DFT results

Crystal, Symmetry, Case, Theory, Surface energy σ [J m-2]
Hf2Ni3Al5, Fm-3m, "(210) surface, no spin", r²SCAN, 1.64
(10-12)-oriented CrTi2O6 surface, P-31m, -, GGA-PBEsol, 0.53